Computed values

| Compound | Theory | Remark | Result |
|---|---|---|---|
| largely disordered Sr on amorphous Al2O3 with 7 O/nm² between them | r²SCAN with HSE06 band edges | a learned potential made the glass; doubtful | hole injection barrier 5.293 eV |
| Ta3Pd in contact with a-ZrO2 | r²SCAN with HSE06 band edges | a learned potential made the glass; doubtful | hole injection barrier 3.949 eV |
| a-Dy0.6Si0.4O1.24N0.31/gallium nitride heterojunction | r²SCAN with hybrid band edges | a learned potential made the glass; 4f levels left out | valence-edge offset (barrier for holes from GaN into Dy0.6Si0.4O1.24N0.31) 0.25 eV |
| a-LaSmO3/gallium nitride heterojunction | r²SCAN with hybrid band edges | a learned potential made the glass; 4f levels left out | valence-edge offset (barrier for holes from GaN into LaSmO3) 0.347 eV |
| a-Ta0.9Zr0.1O1.49N0.64/gallium nitride heterojunction | r²SCAN with hybrid band edges | a learned potential made the glass | valence-edge offset (barrier for holes from GaN into Ta0.9Zr0.1O1.49N0.64) 0.099 eV |
| Pb3Pd on amorphous HfO2 | r²SCAN with HSE06 band edges | a learned potential made the glass; doubtful | hole injection barrier 3.637 eV |
| crystalline PtTc in contact with a-ZrO2, with 2 interfacial O atoms per nm² | r²SCAN with HSE06 band edges | a learned potential made the glass; doubtful | hole injection barrier 2.963 eV |
| crystalline nickel in contact with a-HfSiO4, with 4.5 interfacial O atoms per nm² | r²SCAN with HSE06 band edges | a learned potential made the glass; doubtful | hole injection barrier 2.813 eV |
| zirconium monosilicide in contact with a-ZrO2 | r²SCAN with HSE06 band edges | a learned potential made the glass; doubtful | hole injection barrier 4.165 eV |
| a-Ga0.8Ba0.2O1.4/4H-SiC heterojunction | r²SCAN with hybrid band edges | a learned potential made the glass | valence-edge offset (barrier for holes from 4H-SiC into Ga0.8Ba0.2O1.4) 2.77 eV |
| bismuth silicon oxide (100) with a zirconium silicon selenide (001) overlayer | r²SCAN+rVV10 with HSE06 band edges | this method failed a lab check: a barrier's change between two metals on one substrate | hole injection barrier 2.36 eV |
| crystalline NbTaN2 in contact with a-Al2O3, with 4.5 interfacial O atoms per nm² | r²SCAN with HSE06 band edges | a learned potential made the glass; doubtful | hole injection barrier 3.404 eV |